Calculated properties

Crystal & Case & Method & Remark & Thermochemical threshold energy at 0 K [eV] \\
\hline
gas-phase dissociative ionization e⁻ + InH2(hmds) → InH2⁺ + hmds + 2 e⁻ & hmds: bis(trimethylsilyl)amido & B2GP-PLYP-D3(BJ)//ωB97X-D3(BJ) & not checked against measurements & 10.33 \\